Computed values

[HSE06] LiCaSb in Pnma, No. 62: computed energy gap = 1.17 eV
[r2SCAN] pyrochlore Gd2Sn2O7, (210) facet: surface energy σ = 1.92 J/m^2
[PBEsol] TiMo2In2C2 in P6_3/mmc, No. 194: mass density = 8.25 g/cc, energy above the convex hull of competing phases = 17 meV atom⁻¹, DOS at EF = 0.42 per eV per atom
[r2SCAN+rVV10] LiAl5As4S2 in Pmc2_1, No. 26: K0 = 64 GPa
[r2SCAN] PdSn in Pnma, No. 62: G-modulus = 40 GPa
[r2SCAN] WIr7 in Fm-3m: volume = 14.3 Å³ per atom
[HSE06] Sr9Ir5O24 in R-3c, No. 167: computed energy gap = 1.74 eV
[r2SCAN] Ta5Ge3 in I4/mcm, No. 140: K0 = 210 GPa
[r2SCAN] δ-Pd2Al3: mass density = 6.14 g/cc, energy above the convex hull of competing phases = -43 meV atom⁻¹, cohesion energy = 4.60 eV/atom, DOS at EF = 0.22 per eV per atom; vs measured: density 6.132 g/cm³ (X-ray)
[r2SCAN] AgO in P2_1/c, No. 14, (111) facet: surface energy σ = 0.82 J/m^2
[band alignment in G0W0 (on r2SCAN's bands)] Li2MgO2 in P-3m1, No. 164, (0001) facet: G0W0 ionization potential of the most stable surface = 5.51 eV, depth of the G0W0 conduction band minimum below the vacuum level at the most stable surface = -2.92 eV
[r2SCAN] Ba3Nd2Ag2O5Te2 in Cmc21: clamped-ion dielectric permittivity ε(∞) = 5.59, lowest optical phonon frequency ω_opt(Γ) = 21 1/cm, highest zone-centre phonon wavenumber with the longitudinal-optical (LO) correction = 651 1/cm
[HSE06] Mg2HfSn3I14 in P1, No. 1: computed Eg^dir = 2.38 eV, mass density = 4.39 g/cc
[HSE06] WSi2N4 in R3m, No. 160: computed energy gap = 2.98 eV
[r2SCAN] Na2BiSbO6 in Pnn2, (112) surface (remark: may be polar): surface energy σ = 0.97 J/m^2
[r2SCAN+rVV10] ordered Sn0.2Ge0.4Si0.4 in C2/m, No. 12: net spin moment = 0.00 Bohr magnetons per atom